Computed values

| compound | symmetry | system | theory | remark | result |
|---|---|---|---|---|---|
| DyNiGa$_{2}$ | Cmcm | - | r2SCAN meta-GGA | - | size of the Ga NMR quadrupolar coupling C$_{Q}$ 26.9 MHz; highest nuclear quadrupole resonance frequency of gallium 13.5 MHz |
| HfCuGaAl | Pmmm | - | r2SCAN meta-GGA | metallic, and in good metals electrons carry most of the heat | κ$_{e}$ (Wiedemann–Franz, 300 K) 57 W/(m K); K/G 1.62; longitudinal wave speed c$_{L}$ 5.09 km/s; transverse sound velocity 2.96 km/s; Debye velocity 3.29 km/s; Debye characteristic temperature 391 K; κ$_{L}$,min 0.98 W/(m K) |
| HfNiCu | I4mm | - | r2SCAN meta-GGA | - | interband imaginary permittivity ε″ at 3 eV 18; interband imaginary permittivity ε″ at 5 eV 11 |
| Ca$_{4}$Zn$_{3}$F$_{14}$ | P$\bar{6}$2m | - | r2SCAN + spin-orbit coupling | - | hole-band spin splitting 0.00 meV; spin splitting of the conduction band 0.00 meV |
| TaP$_{2}$Se$_{6}$ | R3 | - | r2SCAN+rVV10 | - | mean Ta Bader volume 14.2 Å³; mean P Bader volume 15.3 Å³; mean Se Bader volume 29.8 Å³ |
| Pd$_{8}$Sn$_{2}$Bi | C2/m | - | r2SCAN meta-GGA | - | real permittivity ε′ at 633 nm -4.9; imaginary part of the dielectric constant at a wavelength of 633 nm 15 |
| Sc$_{2}$CrGa$_{3}$ | P6$_{3}$/mmc | - | r2SCAN meta-GGA | - | average Bader charge of Sc 1.41 e; average Bader charge of Cr 0.05 e; average Bader charge of Ga -0.96 e |
| Ba$_{2}$CuIrO$_{6}$ | I4/m | - | r2SCAN shifted to the HSE06 gap | - | calculated offset of the absorption onset above the band gap 0.16 eV; energy at which direct absorption first reaches 10 per micrometre 2.10 eV; direct-transition absorption coefficient α(589 nm) 11 per μm; ideal solar cell efficiency for a 0.5 μm thick absorber with direct absorption only 22.1 % |
| Ag$_{2}$CuSb | P4/mmm | - | r2SCAN meta-GGA | - | volume-normalised absorption cross-section of a small spherical particle in water over 400–700 nm 15 μm²/μm³; volume-normalised absorption cross-section of a small spherical particle in water over 700–1350 nm 7.3 μm²/μm³ |
| Y$_{2}$Al$_{2}$SnSi | Amm2 | - | r2SCAN meta-GGA | - | V$_{zz}$ at the Si nucleus 2.17 ×10²¹ V/m²; EFG asymmetry parameter η at the Si site 0.41 |
| ScNi$_{2}$B$_{2}$C | I4/mmm | - | r2SCAN meta-GGA | - | unscreened free-carrier plasma energy ħω_p 4.56 eV; solar absorptance at zero transmittance 46 %; visible light transmission (VLT) through a 10 nm film 27 %; average interband ε₂ between 800 and 2500 nm 19 |
| Y$_{6}$PdCu$_{5}$ | Cmmm | - | r2SCAN meta-GGA | - | ρλ along the worst axis 14.5 ×10⁻¹⁶ Ω m² |
| ScZrAu | Pnma | - | r2SCAN meta-GGA | - | reflectance at a wavelength of 450 nm 47 %; reflectance at a wavelength of 550 nm 47 %; reflectance at a wavelength of 633 nm 50 %; reflectance at a wavelength of 650 nm 52 % |
| TiV$_{4}$Ga | Cmmm | - | r2SCAN meta-GGA | - | number of electrons in occupied 3d states per Ti atom 2.9; DOS-weighted average of E − E$_{F}$ over occupied Ti 3d states -1.54 eV; number of electrons in occupied 3d states per V atom 3.9; DOS-weighted average of E − E$_{F}$ over occupied V 3d states -1.45 eV; number of electrons in occupied 4s states per Ga atom 1.2; DOS-weighted average of E − E$_{F}$ over occupied Ga 4s states -7.09 eV |
| Ca$_{2}$H$_{2}$Te | I4/mmm | - | r2SCAN meta-GGA | - | energy separation between the two highest valence bands 0.95 eV |
| Cr2Li3Te6U | C2/m | - | r2SCAN+rVV10 | - | number of electrons in occupied 3d states per Cr atom 4.8; DOS-weighted average of E − E$_{F}$ over occupied Cr 3d states -2.60 eV; number of electrons in occupied 6d states per U atom 2.3; number of electrons in occupied 5f states per U atom 3.1; DOS-weighted average of E − E$_{F}$ over occupied U 5f states -0.76 eV; number of electrons in occupied 5s states per Te atom 1.7 |
| Mg2Pd2In | P4/mbm | - | r2SCAN meta-GGA | - | V$_{zz}$ at the Mg nucleus 1.12 ×10²¹ V/m²; EFG asymmetry parameter η at the Mg site 0.35; size of the Mg NMR quadrupolar coupling C$_{Q}$ 5.37 MHz; highest nuclear quadrupole resonance frequency of magnesium 1.57 MHz; V$_{zz}$ at the Pd nucleus 1.23 ×10²¹ V/m²; EFG asymmetry parameter η at the Pd site 0.45 |
| Ba$_{3}$Sr$_{4}$In$_{4}$ | Immm | - | r2SCAN meta-GGA | - | average Bader charge of Ba 1.11 e; average Bader charge of Sr 1.18 e; average Bader charge of In -2.01 e |
| Rb2Cr2UO10 | P-1 | - | r2SCAN shifted to the HSE06 gap + spin-orbit coupling | - | refractive index n at 32° from [010] (λ = 589 nm) 1.88; index of refraction at 589 nm along a principal axis tilted 40° from a 1.94; refractive index n for 589 nm light polarised at 3° to the c axis 1.98 |
| C$_{13}$H$_{8}$I$_{2}$O | Ccc2 | - | r2SCAN+rVV10 | - | V$_{zz}$ at the O nucleus -17.9 ×10²¹ V/m²; EFG asymmetry parameter η at the O site 0.22; size of the O NMR quadrupolar coupling C$_{Q}$ 11.1 MHz; highest nuclear quadrupole resonance frequency of oxygen 3.30 MHz; V$_{zz}$ at the I nucleus 107 ×10²¹ V/m²; EFG asymmetry parameter η at the I site 0.08 |
| Tl4Y3BiSe8 | R-3m | - | r2SCAN+rVV10 | - | number of electrons in occupied 6s states per Tl atom 1.9; VBM-referenced center of mass of the occupied Tl 6s partial DOS -4.93 eV; number of electrons in occupied 6p states per Tl atom 0.9; number of electrons in occupied 4d states per Y atom 1.8; number of electrons in occupied 6s states per Bi atom 2.0; VBM-referenced center of mass of the occupied Bi 6s partial DOS -10.70 eV |
| K$_{6}$O$_{3}$Cl | P2$_{1}$/m | - | r2SCAN+rVV10 | - | ħω_p 0.36 eV; root-mean-square Fermi velocity 0.42 ×10⁵ m/s; resistivity–mean free path product (ρλ) 173 ×10⁻¹⁶ Ω m²; minimum plasma frequency 0.17 eV; maximum plasma energy ħω_p 0.54 eV; ρ$_{0λ}$ along the best axis 80.5 ×10⁻¹⁶ Ω m² |
| Ti$_{6}$Os$_{7}$Al$_{16}$ | Fm$\bar{3}$m | 189Os Mössbauer spectrum | r2SCAN meta-GGA | - | mean isomer shift δ (vs. ¹⁸⁹Ir source) -0.59 mm/s |
| CaCo$_{4}$Sn$_{6}$ | I$\bar{4}$2m | - | r2SCAN meta-GGA | - | interband imaginary permittivity ε″ at 0.5 eV 24; interband imaginary permittivity ε″ at 0.75 eV 6.9; interband imaginary permittivity ε″ at 1 eV 10; interband imaginary permittivity ε″ at 1.25 eV 17; interband imaginary permittivity ε″ at 1.5 eV 19; interband imaginary permittivity ε″ at 2 eV 23 |